Al(Me-amd)(C2H5)2(ads) → Al(C2H5)2(ads) + Me-amd(ads) on Al-terminated NiAl(100), Me-amd: N,N'-dimethylacetamidinate by harmonic transition-state theory on r2SCAN+rVV10//rev-vdW-DF2 (remark: the same calculation in rev-vdW-DF2 missed its lab check on barriers) -> base-10 logarithm of the per-site reverse rate constant in s⁻¹ at 300 °C and unit coverages 6.2, log10 γ at 300 °C, γ = reaction probability per gas-surface collision 0.0
the reaction Si2H6* + F* → SiH3SiH2* + HF* on Si-terminated TaSi2(10-12) precovered with 15.7 F per nm², 1.53 nm² cell by harmonic transition-state theory on optB88-vdW//rev-vdW-DF2 (remark: the same calculation in rev-vdW-DF2 missed its lab check on clean surfaces' barriers; the surface itself rearranges; the layer rearranges into a lower form than its reference; an adsorbed state may be short-lived; the layer has a lower arrangement that the search missed; the search may have missed a lower arrangement of the layer; may include a further rebuilding of the surface) -> base-10 logarithm of the per-site reverse rate constant in s⁻¹ at 300 °C and unit coverages -1.5
Si2H6(a) → SiH3SiH2(a) + H(a) on Ir(211) precovered with 1.6 hexafluoroacetylacetonato ligands/nm², 1.82 nm² cell, hfac: hexafluoroacetylacetonate by harmonic transition-state theory on RPBE//rev-vdW-DF2 (remark: a bond is so stretched that an adsorbate may be little more than its pieces) -> base-10 logarithm of the per-site reverse rate constant in s⁻¹ at 300 °C and unit coverages -17.0
the reaction HI* → H* + I* on Si-terminated tetragonal MoSi2(112) precovered with 6.5 I per nm², 1.24 nm² cell by harmonic transition-state theory on RPBE//rev-vdW-DF2 (remark: the surface itself rearranges; the layer rearranges into a lower form than its reference; the layer rearranges into a higher form than its reference, and a lower one may exist; the layer has a lower arrangement that the search missed) -> base-10 logarithm of the per-site reverse rate constant in s⁻¹ at 300 °C and unit coverages 7.8
fragmentation of adsorbed Ni(CO)3 into Ni(CO)2 and CO adspecies on Al-terminated Ni2Al3(10-11) by harmonic transition-state theory on rev-vdW-DF2 (remark: this method missed its lab check on barriers) -> base-10 logarithm of the per-site reverse rate constant in s⁻¹ at 300 °C and unit coverages 4.4
reaction Ti(N(CH3)2)3(Cp)* → Ti(cyclo[CCHCHCHCH])(N(CH3)2)3* + H* on Si-terminated TiSi(210) (axes b < c < a) by harmonic transition-state theory on RPBE//rev-vdW-DF2 (remark: an adsorbate's ring lies on the surface, and has nearly left its metal; the barrier may be too low, as DFT didn't follow the whole path) -> base-10 logarithm of the per-site reverse rate constant in s⁻¹ at 300 °C and unit coverages 2.1
bond-breaking step HCHO* → HCO* + hydrogen adatom on ruthenium (0001) with a preadsorbed CH3 density of 5.9 nm⁻², surface cell area 1.02 nm² by harmonic transition-state theory on rev-vdW-DF2 (remark: this method missed its lab check on clean surfaces' barriers; an adsorbed state may be short-lived) -> base-10 logarithm of the per-site reverse rate constant in s⁻¹ at 300 °C and unit coverages 6.7
reaction Rh(hfac)* → Rh(CF3C(O)CC(CF3)O)* + H* on Rh(100), hfac: hexafluoroacetylacetonate by harmonic transition-state theory on rev-vdW-DF2 (remark: this method missed its lab check on barriers; a bond is so stretched that an adsorbate may be little more than its pieces; a ligand is bound by another atom than usual; the barrier may be far too high, as the path may not begin at the reactant's lowest pose) -> base-10 logarithm of the per-site reverse rate constant in s⁻¹ at 300 °C and unit coverages 4.6